crystal	symmetry	method	formation energy from the elements [eV/atom]
TaSc3N4	Cmmm, #65	r2SCAN	-2.0
GaMgLi2	F-43m, #216	r2SCAN	-0.3
Ti9ScN9	P-1, #2	r2SCAN	-1.9
ZnCd2MgTe4	I-4, #82	r2SCAN	-0.7